First-principles data

Calculations on the reaction O-SiH2(NEt2)* + H → O-SiH2(NEtCHMe)* + H2 (hydrogen abstraction by a radical; following O-H* + SiH2(NEt2)2 → O-SiH2(NEt2)* + HNEt2; the grafted Si is bonded to one O of the surface) on α-cristobalite SiO2(101) with a single-silanol density of 4.9 nm⁻² (periodic cell with a 1.63 nm² cross section) with r²SCAN+rVV10 yield a H-H distance at the transition state (a bond that the reaction forms) of 1.09 Å, a saddle-point distance R(C···H) of the bond broken in the reaction of 1.23 Å and a lower limit for the imaginary reaction-coordinate frequency of the activated complex of 763 1/cm.
Calculations on the reaction H* + H* → H2(g) (recombinative desorption) with one atom from each of two neighbouring top atoms that aren't dimerised (SiH-H and SiH-H) on H-terminated Si(001)-(2×1) under +1.5% in-plane strain (2.44 nm² slab cell) with r²SCAN+rVV10 yield a R(H-H) in the transition-state geometry, new bond of 0.77 Å, a transition-state interatomic distance of the Si–H bond broken in the reaction, smaller of two values of 2.47 Å, a transition-state interatomic distance of the Si–H bond broken in the reaction, larger of two values of 2.51 Å and a lower bound on the size of the imaginary frequency along the reaction coordinate at the TS of 446 1/cm.
With r²SCAN+rVV10, we obtain for the reaction H* + H* → H2(g) (recombinative desorption) at neighbouring atoms of two dimers in one row (Si-H and Si-H) on otherwise clean Si(001)-2×1 with one C atom occupying the closest equivalent top site that is not bonded to the site (2.36 nm² slab cell) (remark: a bare dimer is flat rather than buckled in some state) a R(H-H) in the transition-state geometry, new bond of 0.83 Å, a transition-state interatomic distance of the Si–H bond broken in the reaction, smaller of two values of 2.15 Å, a transition-state interatomic distance of the Si–H bond broken in the reaction, larger of two values of 2.16 Å and a lower bound on the size of the imaginary frequency along the reaction coordinate at the TS of 270 1/cm.
With r²SCAN+rVV10, we obtain for the reaction N-H* + N-SiH3* → (N)2SiH2* + H2 (later ligand exchange; following N-H* + SiH3(NiPr2) → N-SiH3* + HNiPr2; the grafted Si is bonded to one NH of the surface) on β-Si3N4 (0001) surface with NH2 and NH densities of 6.0 and 6.0 nm⁻², respectively (1.50 nm² slab cell) a R(H-H) in the transition-state geometry, new bond of 0.85 Å, a TS distance between the Si and N atoms that become bonded of 1.91 Å, a TS distance between the H and N atoms that become bonded of 1.01 Å, a transition-state interatomic distance of the N–H bond broken in the reaction, smaller of two values of 1.51 Å, a transition-state interatomic distance of the N–H bond broken in the reaction, larger of two values of 2.61 Å and a transition-state interatomic distance of the Si–H bond broken in the reaction of 1.73 Å.
With r²SCAN+rVV10, we obtain for the reaction H* + H* → H2(g) (recombinative desorption) at neighbouring atoms of two dimers in one row (Si-H and Si-H) on otherwise bare Si0.5Ge0.5(001)-2×1 (2.46 nm² slab cell) (remark: one random arrangement of the alloy) a R(H-H) in the transition-state geometry, new bond of 0.88 Å, a transition-state interatomic distance of the Si–H bond broken in the reaction, smaller of two values of 1.95 Å, a transition-state interatomic distance of the Si–H bond broken in the reaction, larger of two values of 2.05 Å and a lower bound on the size of the imaginary frequency along the reaction coordinate at the TS of 264 1/cm.